Calculated properties

Crystal; Space group; Method; net magnetization [μ_B/atom]
Eu3SbBr3; Pm-3m; r²SCAN; 3.0